ligand dissociation over Al-terminated NiAl(100) (*Ni(CH$_3$C(O)CHC(CH$_2$)O) → *Ni + *CH$_3$C(O)CHC(CH$_2$)O) / r²SCAN+rVV10//rev-vdW-DF2 (remark: the same calculation in rev-vdW-DF2 missed its lab check) / E$_{TS}$ − E$_{IS}$, with the adsorbed reactant as initial state: 1.14 eV
the reaction MoO2(acac)2* → MoO2(acac)* + acac* on Mo(321) precovered with 9.0 NH per nm², 1.67 nm² cell, acac: acetylacetonate / RPBE//rev-vdW-DF2 (remark: the layer rearranges into a higher form than its reference, and a lower one may exist; the barrier may be far too high, as the path may not begin at the reactant's lowest pose; the surface itself rearranges; the search may have missed a lower arrangement of the layer; only an estimate, as no saddle converged) / E$_{TS}$ − E$_{IS}$, with the adsorbed reactant as initial state: 1.50 eV
reaction Ru(chd)(CO)3* → Ru(CO)3* + chd* on Ru(0001) precovered with 3.8 CO per nm², 1.59 nm² cell, chd: 1,3-cyclohexadiene / rev-vdW-DF2 (remark: this method missed its lab check on clean surfaces' barriers; only an estimate, as no saddle converged) / E$_{TS}$ − E$_{IS}$, with the adsorbed reactant as initial state: 1.64 eV / transition-state energy referenced to the vapour-phase reactant: -2.14 eV
dissociation of adsorbed SiF$_3$CH$_3$ into adsorbed CH$_3$ and SiF$_3$ on Si-terminated ZrSi$_2$(021) (lattice parameters c < a < b) / RPBE//rev-vdW-DF2 (remark: the reactant is unbound in this method, so this means little) / E$_{TS}$ − E$_{IS}$, with the adsorbed reactant as initial state: 1.82 eV
loss of one H atom from adsorbed CH$_3$CH$_2$OH to the Rh(111) surface, leaving CH$_3$CH$_2$O* and H*, at a PF$_3$ precoverage of 3.0 per nm², slab area 1.01 × 10⁻¹⁴ cm² per cell / RPBE//rev-vdW-DF2 (remark: the reactant is unbound in this method, so this means little) / E$_{TS}$ − E$_{IS}$, with the adsorbed reactant as initial state: 0.93 eV
Ir(CH$_2$CHCH$_2$)$_3$(a) → Ir(CH$_2$CHCH$_2$)$_2$(a) + CH$_2$CHCH$_2$(a) on oxygen-precovered iridium (111) at 7.4 O nm⁻², slab area 1.61 × 10⁻¹⁴ cm² per cell / RPBE//rev-vdW-DF2 (remark: the reactant is unbound in this method, so this means little) / E$_{TS}$ − E$_{IS}$, with the adsorbed reactant as initial state: 0.64 eV
the reaction AlH(CH3)I* → AlH(CH3)* + I* on Al/Cu-terminated θ-CuAl2(101) / rev-vdW-DF2 (remark: this method missed its lab check; the saddle has no imaginary mode on a rigid slab) / E$_{TS}$ − E$_{IS}$, with the adsorbed reactant as initial state: 0.04 eV / transition-state energy referenced to the vapour-phase reactant: -1.61 eV
reaction AlH3(N(CH3)3)* → AlH3* + N(CH3)3* on Al-terminated RuAl(100) precovered with 13.0 F per nm², slab area 1.07 × 10⁻¹⁴ cm² per cell / RPBE//rev-vdW-DF2 (remark: the layer rearranges into a higher form than its reference, and a lower one may exist; an adsorbed state may be short-lived; the surface itself rearranges; only an estimate, as no saddle converged) / E$_{TS}$ − E$_{IS}$, with the adsorbed reactant as initial state: 1.27 eV
the reaction Hf(NH2)F2* → Hf(NH2)F* + F* on Hf/N-terminated HfN(100) / RPBE//rev-vdW-DF2 / E$_{TS}$ − E$_{IS}$, with the adsorbed reactant as initial state: 1.07 eV
SiH$_4$(ads) → SiH$_3$(ads) + H(ads) on Si-terminated tetragonal MoSi$_2$(112), PF$_3$-precovered at 4.0 nm⁻², slab area 1.24 × 10⁻¹⁴ cm² per cell / rev-vdW-DF2 (remark: this method missed its lab check on clean surfaces' barriers; the surface itself rearranges; the layer rearranges into a lower form than its reference; an adsorbed state may be short-lived; the layer has a lower arrangement that the search missed; counts from the reactant's rearranged layer; the top may be too high, as its layer is in a higher form than the reactant's; the search may have missed a lower arrangement of the layer) / E$_{TS}$ − E$_{IS}$, with the adsorbed reactant as initial state: 0.85 eV
reaction CoCp(CO)2* → Co(CO)2* + (Cp)* on Si-terminated CoSi2(111) precovered with 2.7 N(CH3)2 per nm², slab area 1.49 × 10⁻¹⁴ cm² per cell / r²SCAN+rVV10//rev-vdW-DF2 (remark: the same calculation in rev-vdW-DF2 missed its lab check on clean surfaces' barriers; a lower path may have been missed; the saddle is mainly another motion than the bond's breaking; DFT didn't follow the whole path) / E$_{TS}$ − E$_{IS}$, with the adsorbed reactant as initial state: 1.04 eV / transition-state energy referenced to the vapour-phase reactant: -0.43 eV
the reaction Al(C2H5)* → Al* + C2H5* on Al-terminated Al3Ti(110) precovered with 10.7 C per nm², 1.4 nm² cell / RPBE//rev-vdW-DF2 (remark: the surface itself rearranges; the layer has a lower arrangement that the search missed; may include a further rebuilding of the surface) / E$_{TS}$ − E$_{IS}$, with the adsorbed reactant as initial state: 0.81 eV